Simulation summary

the gas-phase dissociative ionization e⁻ + IrOCl4 → IrOCl3⁺ + Cl + 2 e⁻ was studied in PBE0-D3(BJ)//ωB97X-D3(BJ) (remark: not checked against measurements), where its thermochemical threshold energy at 0 K equals 11.35 eV.
Within DLPNO-CCSD(T)/CBS//B3LYP-D4 plus ωB97M-V/SMD solvation, HF-mediated hydrolytic cleavage of the Si–Cl bond of SiCl(OH)2-Cl in water (3 added explicit waters, c(etchant) = 1 mol/L, along the associative path) (remark: this method missed its lab check) is found to have a Gibbs energy barrier at 25 °C (largest rise from the reactants or any minimum reached first) of 50.0 kJ/mol and a log10 of the Eyring rate per bond in s⁻¹ (25 °C, 1 mol/L of etchant) of 4.0.
Within HSE06 on r2SCAN geometries, a Zn atom (bonded to 4 O; 3.83 Å from the defect) at interstitial H (charge +1; as a hydroxyl; nearest metals In at 2.7 Å, In at 2.8 Å, In at 2.9 Å, In at 3.0 Å and In at 3.1 Å) in amorphous phase of In-Ga-Zn-O with 4:1:1 cation stoichiometry (remark: such values missed their lab check; a learned potential made the glass; includes a lasting rearrangement of the glass) is found to have a quadrupole coupling C_Q of ⁶⁷Zn of 17.1 MHz.
Within ωB97M-V with measured sublimation enthalpies and rev-vdW-DF2's formation energy of the solid, the reaction Co(tmeda)Cl2(g) + 4 SiH3Cl(g) → CoSi2(s) + tmeda(g) + 2 SiHCl3(g) + 5 H2(g) (tmeda: tetramethylethylenediamine) (remark: this method missed its lab check) is found to have a reaction enthalpy at 298 K of -2.23 eV.
an isolated pair of neutral Na and Pd atoms (lowest electronic state found, relative to the separate atoms) was studied in scalar-relativistic MP2 (remark: not checked against measurements), where its interaction energy (0.2 Å apart) equals 9335.8 eV, its interaction energy (0.25 Å apart) equals 5733.5 eV, its interaction energy (0.3 Å apart) equals 3747.5 eV, its interaction energy (0.35 Å apart) equals 2591.4 eV, its interaction energy (0.4 Å apart) equals 1865.6 eV and its interaction energy (0.45 Å apart) equals 1354.8 eV.
the gas-phase ion-pair formation e⁻ + Sn(OH)(dmap) → Sn(dmap)⁺ + OH⁻ + e⁻ (dmap: 1-dimethylamino-2-propoxo) was studied in ωB97M-V//ωB97X-D3(BJ) (remark: not checked against measurements), where its thermochemical threshold energy at 0 K equals 7.82 eV.
Within r2SCAN+rVV10, hexafluorobutadiene adsorbed on θ-TaN(0001), with a full layer of NH in the places of the next N (molecular adsorption, coverage 1.12 nm⁻²) (remark: not checked against measurements; an idealized termination) is found to have an adsorption energy (negative if bound) of -0.51 eV.
Within ωB97M-V//r2SCAN+rVV10, the reaction O-H* + SiH3(NSi2H6) → O-SiH3* + disilazane (first ligand exchange) on m-HfO2(-111) surface with mixed hydroxylation, 2.3 bridging and 2.3 terminal OH per nm² (surface supercell of 1.31 nm²) (remark: r2SCAN+rVV10 missed its lab check on barriers; a more strongly bound state lies off this path; other bonds change too) is found to have an activation barrier (from the adsorbed state) of 0.48 eV.
tantalum atom replacing tungsten next to a missing sulfur atom in a free-standing 2H-WS2 monolayer was studied in DFT-HSE06, where its most stable charge with Fermi level in mid gap equals -1 e, its highest stable charge equals 0.00 e and its lowest stable charge equals -1 e.
an isolated Cu adatom on Cu(100) with 0.25 ML N was studied in transition-state theory on RPBE with r2SCAN+rVV10's prefactor (remark: not checked against measurements; the added element's arrangement is assumed), where its rate per path of hopping in the easiest direction (25 °C) equals 8.8 s⁻¹, its rate per path of hopping in the easiest direction (100 °C) equals 2000 s⁻¹, its rate per path of hopping in the easiest direction (250 °C) equals 930000 s⁻¹ and its rate per path of hopping in the easiest direction (400 °C) equals 2.9e+07 s⁻¹.
Within r2SCAN+rVV10, InMe3 adsorbed on Si0.5Ge0.5(100)-(2×1), with one H on each dimer atom (coverage 0.82 per nm², intact) (remark: one random arrangement of the alloy; at best metastable, as a reacted form is lower in r2SCAN+rVV10) is found to have a deformation energy of the surface of 0.02 eV, a deformation energy of the adsorbate of 0.01 eV, an interaction energy of the deformed adsorbate and surface of -0.57 eV and a nonlocal dispersion term of the adsorption energy of -0.32 eV.
Within LAK on r2SCAN geometries, an O atom (bonded to 2 Ga and 1 Zn; to 1 Ga and 2 Zn without the defect; 3.31 Å from the defect) at interstitial H (charge -1; as a hydroxyl; nearest metals Zn at 2.4 Å, Zn at 2.5 Å, Zn at 2.6 Å, Zn at 2.8 Å and Ga at 2.8 Å) in amorphous gallium-zinc oxide (2:1 Ga:Zn) (remark: such values missed their lab check; a learned potential made the glass; metals trap two of the electrons, and in HSE06 such forms are almost never as stable as charge +1; includes a lasting rearrangement of the glass) is found to have a quadrupole coupling C_Q of ¹⁷O of 4.70 MHz.